Calculated properties

tetragonal (P42/nmc) Hf0.5Zr0.5O2 with Sm on 6.25% of the cation sites and compensating vacancies on 1.56% of the O sites, stress-free, one quasi-random Hf15Zr15Sm2O63 cell | r2SCAN+rVV10 (remark: not checked against measurements; the tetragonal cell is distorted, and is tetragonal only on average) | Hill bulk modulus 193 GPa | Hill shear modulus 67 GPa
the gas-phase reaction Rh(allyl)(CO)2 → Rh(allyl)(CO) + CO | a collision-limit estimate on r2SCAN-D4//PBE0-D3(BJ) (remark: not checked against measurements) | log10 of an upper bound on the high-pressure rate constant in s⁻¹ (200 °C) -5.3 | log10 of an upper bound on the high-pressure rate constant in s⁻¹ (300 °C) -1.2 | log10 of an upper bound on the high-pressure rate constant in s⁻¹ (400 °C) 1.6
reaction [Ru(C2H4NO2)(H2O)4]²⁺ ⇌ [Ru(C2H4NO2)(OH)(H2O)3]⁺ + H⁺ in aqueous solution, ligand, in any protonation state: glycinate | r2SCAN-D4/SMD//B3LYP-D4 with no outer waters and a literature proton hydration energy (remark: the same calculation in ωB97M-V/SMD missed its lab check; the method's mean absolute error on like measurements is 4.0 log units) | pKa at 25 °C -2.8
InN in P63mc, interstitial Cu at the inversion domain boundary of the type IDB* on (10-10), charge +1 | PBEsol on r2SCAN geometries (remark: not checked against measurements) | segregation energy (on the lowest site in the fault, negative if bound) -0.666 eV
diamond (C), Mn at an interstitial site, at the energy minimum of the migration path | PBEsol (remark: the same calculation in r2SCAN missed its lab check) | relaxation volume (charge +1, Fermi level at the valence band top) 15.3 Å³ | relaxation volume (charge +1, Fermi level at the conduction band bottom) 16.1 Å³
rock salt PdH, r2SCAN lattice parameters and atomic positions | r2SCAN+SOC (remark: the lattice has imaginary phonons at 295 K in one or more functionals) | product ρλ of resistivity and mean free path (constant mean free path) 8.96 ×10⁻¹⁶ Ω m²
hydrolytic Si–O bond scission by H3O⁺ in aqueous acid for silicon oxynitride modeled as the Si(OSiH3)2(NH2)-OSiH3 cluster, 3 additional explicit water molecules, 1 M etchant, associative mechanism | PBE0-D3(BJ)/SMD//B3LYP-D4 (remark: this method missed its lab check; in ωB97M-V/SMD it lies below a neighboring minimum, so is no barrier from that side) | Gibbs energy of the third transition state relative to the separated reactants (H transfer, 25 °C) 14.4 kJ/mol
bare Pt(111), reaction [C4H9S]* + MoO2Cl2 → Cl* + [C4H9S]MoO2Cl at a full inhibitor layer of butanethiol (bound by BuSH → C4H9S* + ½ H2; 5.4 per nm²), 1.67 nm² cell, gas at 10 Pa | transition-state theory on optB88-vdW//r2SCAN+rVV10 (remark: not checked against measurements; from a constrained structure, not a true saddle; the top may be a constrained point on the way into the layer; with estimated vibrations) | log10 of the net rate per site in s⁻¹, ignoring competing reactions (250 °C) -14.6 | log10 of the net rate per site in s⁻¹, ignoring competing reactions (400 °C) -11.5 | log10 of the net rate per site in s⁻¹, ignoring competing reactions (550 °C) -9.4
Ti3SiC2 in P6_3/mmc, #194, Ru atom occupying a Si lattice site | r2SCAN (remark: not checked against measurements) | solution energy (against bulk Ru and bulk Si) 0.72 eV
gas-phase EI fragmentation FeCl2(CO)2 + e⁻ → [FeCl(CO)2]⁺ + Cl + 2e⁻ | r2SCAN-D4//ωB97X-D3(BJ) (remark: not checked against measurements) | thermochemical threshold energy at 0 K 11.36 eV
gas-phase reaction NH2CH2CH2NH2 → 2 CH2NH2 | ωB97M(2)//PBE0-D3(BJ) (remark: not checked against measurements) | reaction enthalpy at 298 K 318.6 kJ/mol
hydroxyl-terminated m-HfO2 (-111), 2.3 terminal plus 2.3 bridging OH per nm², at a HCl coverage of 4.6 per nm², surface area of 1.31 nm² per cell | r2SCAN+rVV10 | shift of the vacuum level from the unmodified surface (against the potential deep in the slab) 1.17 eV
the gas-phase dissociative electron attachment e⁻ + WCl5(OMe2) → WCl4(OMe2) + Cl⁻ | B2GP-PLYP-D3(BJ)//ωB97X-D3(BJ) (remark: not checked against measurements) | thermochemical threshold energy at 0 K -0.64 eV
P21/c ZrO2 with 6.25% of the cations replaced by Al, charge-balanced by O vacancies at 1.56% site concentration, film constrained in plane to the (001) net of the polar phase, biaxially strained by +3%, own lowest-energy orientation, alloy modeled by one Zr30Al2O63 SQS | r2SCAN+rVV10 | effective coordination number of Al 5.0 | mean bond length of Al 1.914 Å | effective coordination number of Zr 6.4 | mean bond length of Zr 2.136 Å | effective coordination number of O 3.2 | mean bond length of O 2.122 Å
BN in F-43m, #216, extrinsic SF on (111) | HSE06 on r2SCAN geometries | step in an electron's potential energy across the fault (going towards the cation face) 0.088 eV
amorphous multicomponent oxide with In, Ga and Zn cations in a mole ratio of 5:1:6, O atom (bonded to 1 In, 1 Ga and 1 Zn; 2.92 Å from the defect) at an O vacancy holding two H (charge +2; as one H on metal and a hydroxyl; the missing O was bonded to 2 In and 1 Ga; nearest metals Ga at 1.7 Å, In at 2.1 Å, Zn at 3.2 Å, In at 3.3 Å and Zn at 3.4 Å) | r2SCAN (remark: such values missed their lab check; a learned potential made the glass) | quadrupole coupling C_Q of ¹⁷O 4.36 MHz | field-gradient asymmetry η 0.51
β-Ga2O3 in C2/m, #12, complex formed by a Fe atom occupying a Ga lattice site and H at an interstitial site, charge +1, at a 6-fold site of Ga, Cs symmetry, local vibrational mode: the 3rd highest of 3, a bend or wag of H across its bond to O | PBEsol at r2SCAN's lattice | harmonic wavenumber 1330 cm-1
wurtzite AlN with In on 8.33% of the cation sites, (0001) film at +2% biaxial strain, one quasi-random Al44In4N48 cell, lowest unconstrained path found for polarization reversal in 48 formula units | r2SCAN+rVV10 (remark: not checked against measurements) | switching barrier 85.6 meV per formula unit
gas-phase dissociation Ga(allyl)2 → Ga(allyl) + allyl | CCSD(T)//ωB97X-D3(BJ) (remark: not checked against measurements) | bond dissociation energy at 0 K 0.64 eV
Pt5Se4 in P21/c, r2SCAN structure, axes b < a < c | HSE06 + Boltzmann transport with a constant mean free path (remark: not checked against measurements) | transverse orbital magnetoresistance Δρ/ρ (averaged over three axes, with field times mean free path at 100 T nm) 3.5 % | transverse orbital magnetoresistance Δρ/ρ (averaged over three axes, with field times mean free path at 1000 T nm) 82 % | longitudinal orbital magnetoresistance Δρ/ρ (averaged over three axes, with field times mean free path at 100 T nm) 2.4 % | longitudinal orbital magnetoresistance Δρ/ρ (averaged over three axes, with field times mean free path at 1000 T nm) 47 %
Ru(0001) slab with H adatoms in threefold fcc sites at full monolayer coverage, N atom (bonded to 3 Ru of the surface) of adsorbed atomic N, areal coverage of 0.99 per square nanometer | r2SCAN ΔSCF on r2SCAN+rVV10 geometries (remark: not checked against measurements; at best metastable, as a reacted form is lower; a bond of the surface opens) | core-level N 1s binding-energy shift (relative to N bonded to 3 H in gaseous NH3, after adding the adsorbate-free surface's work function) -4.04 eV | initial-state part of the N 1s shift (relative to N bonded to 3 H in gaseous NH3, after adding the adsorbate-free surface's work function) 2.00 eV | final-state (screening) part of the N 1s shift (relative to N bonded to 3 H in gaseous NH3, after adding the adsorbate-free surface's work function) -6.04 eV
AuNaGe in Imm2, #44, relaxed using the r2SCAN functional, a the shortest axis and c the longest | HSE06 | ballistic conductance per area (across the (111) plane) 0.433 ×10¹⁵ S/m²
gas-phase reaction Ga(OMe)3 + H2O → Ga(OH)(OMe)2 + MeOH | r2SCAN-D4//PBE0-D3(BJ) (remark: not checked against measurements; the saddle lies below the separated products; the reactants first form a complex; the barrier from the reactants' complex may be much higher) | activation enthalpy at 298 K (one step, from separated reactants) -48.2 kJ/mol
bond-breaking step MoO2Br2* → MoO2Br* + Br* on oxygen-precovered molybdenum (110), 10.7 O nm⁻², in-plane cell area 1.12 nm² | r2SCAN+rVV10//rev-vdW-DF2 (remark: the same calculation in rev-vdW-DF2 missed its lab check on clean surfaces' barriers; the layer rearranges into a higher form than its reference, and a lower one may exist; it may split as it lands; the layer has a lower arrangement that the search missed; the barrier may be too high, as the path starts above the reactants' lowest state) | activation barrier from the adsorbed reactant 0.66 eV
Cr–Pb pair (neutral atoms, isolated), lowest electronic state found, relative to the separated-atom limit | scalar-relativistic MP2 (remark: not checked against measurements; lacks spin-orbit coupling, which matters here) | interaction energy (1 Å apart) 189.5 eV | interaction energy (1.1 Å apart) 126.2 eV | interaction energy (1.2 Å apart) 84.74 eV | interaction energy (1.3 Å apart) 56.57 eV | interaction energy (1.4 Å apart) 37.26 eV | interaction energy (1.5 Å apart) 25.33 eV
a-Al2O3 with OH coverage of 7.2 nm⁻², O atom (in CH3O3S; bonded to S, and to Al of the surface) of reacted MeSO3H (split into CH3O3S (on Al) and H (on O)), areal coverage of 0.90 per square nanometer | PBEsol ΔSCF on r2SCAN+rVV10 geometries (remark: its lab check passed, but had no case like this; one small patch, and a learned potential made the glass; the surface is metastable, as it has a lower form; other products may be lower) | core-level O 1s binding energy (from the vacuum level of the adsorbate-free surface, calibrated to one measured line) 537.74 eV | core-level O 1s binding-energy shift (relative to the substrate's own line) 1.70 eV
gas-phase reaction TiI(NMe2)3 → TiI(NMe2)2 + NMe2 | a collision-limit estimate on ωB97M(2)//PBE0-D3(BJ) (remark: not checked against measurements) | log10 of an upper bound on the high-pressure rate constant in s⁻¹ (200 °C) -17.9 | log10 of an upper bound on the high-pressure rate constant in s⁻¹ (300 °C) -11.2 | log10 of an upper bound on the high-pressure rate constant in s⁻¹ (400 °C) -6.5
amorphous In-Ga-Zn oxide (In:Ga:Zn = 4:2:3), In atom (with a share of the trapped electrons; neighbours O at 2.06, 2.11, 2.22 and 2.36 Å; nearest metal In at 2.72 Å; 3.79 Å from the defect) at interstitial H (charge -1; as a hydroxyl; nearest metals Zn at 2.4 Å, Ga at 2.5 Å, Zn at 3.0 Å, In at 3.2 Å and Ga at 3.3 Å) | HSE06 ΔSCF on r2SCAN geometries (remark: not checked against measurements; a learned potential made the glass; it may ionize in a larger cell; metals trap two of the electrons, and in HSE06 such forms are almost never as stable as charge +1; includes a lasting rearrangement of the glass; without the cell's charged background, about 0.2 eV higher per unit of positive charge) | core-level In 3d binding-energy shift (relative to its element's mean in the defect-free film) -0.53 eV
zinc blende Si0.5Ge0.5, complex formed by a Ga atom occupying a Si lattice site and a Si-site vacancy, ordered-alloy cell, N↑ − N↓ equivalent to 1 μB with defect charge 0 and 0 μB with defect charge -1 | HISS (remark: the same atoms are lower as another defect; the spin is unsure; may be a broken-symmetry spin state; one vibration describes it poorly; such values missed their lab check) | Huang Rhys factor (charge 0, from the geometry of charge -1) 19 | effective phonon energy (charge 0, along the 0/-1 configuration coordinate) 9 meV | Huang Rhys factor (charge -1, from the geometry of charge 0) 27 | effective phonon energy (charge -1, along the 0/-1 configuration coordinate) 10 meV | emission width at 0 K (electron capture at charge 0) 0.08 eV | emission width at 0 K (hole capture at charge -1) 0.03 eV
gas-phase reaction AuMe(SMe2) → AuMe + Me2S | PBE0-D3(BJ) | Au-S distance to the leaving ligand in the reactant 2.339 Å | total Wiberg-Mayer bond order to the leaving ligand 0.34 | relaxed force constant of the bond that breaks 125 N/m | Bader charge on the leaving ligand in the reactant 0.22 e | electronic dissociation energy to unrelaxed fragments 142 kJ/mol
aqueous-phase H2O2/NH3 oxidation of the Si–Si bond in a SiH2(SiH3)-SiH3 cluster representing silicon, 1 mol dm⁻³ preassociated etchant, 3 further water molecules treated explicitly, oxidation in more than one elementary step | LC-ωPBE-D3(BJ)/SMD//B3LYP-D4 (remark: this method missed its lab check) | Gibbs energy barrier at 25 °C (largest rise from the reactants or any minimum reached first) 106.4 kJ/mol | log10 of the Eyring rate per bond in s⁻¹ (25 °C, 1 mol/L of preassociated etchant) -5.8
amorphous Al2O3/amorphous InGaZn4O7 heterostructure, O vacancy with added 2 F (charge 0; 0.9 Å into the amorphous Al2O3 from the interface; nearest its centre are F at 0.8 Å, Al at 1.5 Å and F at 1.7 Å) in a stack | PBEsol on HSE06 geometries (remark: atoms' shifts narrowly missed their lab check; one small model of the interface) | initial-state Al 2p binding-energy shift caused by the defect (one atom 1.5 Å from the defect's centre) 0.20 eV | initial-state Al 2p binding-energy shift caused by the defect (one atom 2.0 Å from the defect's centre) 0.66 eV | initial-state O 1s binding-energy shift caused by the defect (one atom 2.4 Å from the defect's centre, the lower in value of 2 sorts there) -0.59 eV | initial-state O 1s binding-energy shift caused by the defect (one atom 2.4 Å from the defect's centre, the higher in value of 2 sorts there) -0.25 eV | initial-state O 1s binding-energy shift caused by the defect (one atom 2.5 Å from the defect's centre) 0.03 eV | initial-state Al 2p binding-energy shift caused by the defect (one atom 2.9 Å from the defect's centre) -0.09 eV